First-principles data

formula	symmetry	method	result
Sr₂OF₂	P3m1	r2SCAN, for one domain at 0 K	abs(d33) 33.8 pC/N
KTiO₄B	P3	r2SCAN, for one domain at 0 K	abs(d33) 45.0 pC/N
SnTiO₄	Cmmm	a symmetry test for piezoelectricity	abs(d33) 0.0 pC/N; maximum thickness-mode coupling k_t² for longitudinal bulk acoustic waves 0.0 %; maximum longitudinal piezoelectric strain coefficient 0.0 pC/N; maximum longitudinal piezoelectric stress coefficient 0.00 C m⁻²; largest thin-film transverse piezoelectric coefficient e31,f 0.00 C m⁻²; piezoelectric voltage coefficient g33 along the direction of its maximum 0 mV m/N
double perovskite NbScCa₂O₆	-	a symmetry test for piezoelectricity	abs(d33) 0.0 pC/N; maximum thickness-mode coupling k_t² for longitudinal bulk acoustic waves 0.0 %; maximum longitudinal piezoelectric strain coefficient 0.0 pC/N; maximum longitudinal piezoelectric stress coefficient 0.00 C m⁻²; largest thin-film transverse piezoelectric coefficient e31,f 0.00 C m⁻²; piezoelectric voltage coefficient g33 along the direction of its maximum 0 mV m/N
lithium metasilicate	Cmc2₁	r2SCAN, for one domain at 0 K	abs(d33) 10.1 pC/N
LiAgCl2	Pmn21	r2SCAN, for one domain at 0 K	abs(d33) 64.7 pC/N
Na₃SCl	P6₃mc	r2SCAN+rVV10, for one domain at 0 K	abs(d33) 20.7 pC/N
beryllium titanate	Pmc2₁	r2SCAN, for one domain at 0 K	abs(d33) 3.8 pC/N
LiGeBr₃	R3c	r2SCAN, for one domain at 0 K	abs(d33) 24.0 pC/N
Y₃LiSiS₇	P6₃	r2SCAN+rVV10, for one domain at 0 K	abs(d33) 61.5 pC/N
MoBiLuO₆	Pca2₁	PBEsol, for one domain at 0 K	abs(d33) 9.1 pC/N
ScCsO₂	I4̄2d	PBEsol, for one domain at 0 K	abs(d33) 0.0 pC/N
SnCaRb₂F₆	R3̄	a symmetry test for piezoelectricity	abs(d33) 0.0 pC/N; maximum thickness-mode coupling k_t² for longitudinal bulk acoustic waves 0.0 %; maximum longitudinal piezoelectric strain coefficient 0.0 pC/N; maximum longitudinal piezoelectric stress coefficient 0.00 C m⁻²; largest thin-film transverse piezoelectric coefficient e31,f 0.00 C m⁻²; piezoelectric voltage coefficient g33 along the direction of its maximum 0 mV m/N
LaCaLiN₂	P3m1	PBEsol, for one domain at 0 K	abs(d33) 21.5 pC/N
NaAlF4	Cmcm	a symmetry test for piezoelectricity	abs(d33) 0.0 pC/N; maximum piezoelectric coupling k² of a plate's thickness-extension mode 0.0 %; maximum longitudinal piezoelectric strain coefficient d 0.0 pC/N; maximum longitudinal piezoelectric stress coefficient e 0.00 C m⁻²; peak longitudinal piezo voltage constant g 0 mV m/N; hydrostatic piezoelectric strain constant 0.0 pC/N
KTeO₃	Fm3̄m	a symmetry test for piezoelectricity	abs(d33) 0.0 pC/N; maximum piezoelectric coupling k² of a plate's thickness-extension mode 0.0 %; maximum longitudinal piezoelectric strain coefficient d 0.0 pC/N; maximum longitudinal piezoelectric stress coefficient 0.00 C m⁻²; peak longitudinal piezo voltage constant g 0 mV m/N; hydrostatic piezoelectric strain constant 0.0 pC/N
MoZn₂O₄F₂	C2	r2SCAN+rVV10, for one domain at 0 K	abs(d33) 0.0 pC/N
MgCa₂PN	Ima2	r2SCAN, for one domain at 0 K	abs(d33) 6.8 pC/N
VNb₃Ba₂O₁₂	P1	r2SCAN, for one domain at 0 K	abs(d33) 1.1 pC/N
CdHSI	Pmn21	r2SCAN, for one domain at 0 K	abs(d33) 27.8 pC/N
Nb₂AgNaO₆	R3	r2SCAN, for one domain at 0 K	abs(d33) 12.6 pC/N
AgZnPO4	I-4	r2SCAN, for one domain at 0 K	abs(d33) 0.0 pC/N
SnCuNd₃S₇	P6₃	r2SCAN, for one domain at 0 K	abs(d33) 88.0 pC/N
CuDy₃GeS₇	P6₃	r2SCAN, for one domain at 0 K	abs(d33) 64.6 pC/N
OsBaNa₂H₆	F4̄3m	r2SCAN, for one domain at 0 K	abs(d33) 0.0 pC/N
aluminium tantalate	I4₁md	r2SCAN, for one domain at 0 K	abs(d33) 2.5 pC/N
B3 lithium chloride	-	r2SCAN+rVV10, for one domain at 0 K	abs(d33) 0.0 pC/N
Li3VO4	P-43m	r2SCAN, for one domain at 0 K	abs(d33) 0.0 pC/N
SnBaLi₂S₄	I4̄2m	r2SCAN, for one domain at 0 K	abs(d33) 0.0 pC/N
BWO	Pca2₁	r2SCAN, for one domain at 0 K	abs(d33) 30.5 pC/N
BaGaO₄B	P3	PBEsol, for one domain at 0 K	abs(d33) 72.4 pC/N
NaNbO3	R3c	r2SCAN, for one domain at 0 K	abs(d33) 15.8 pC/N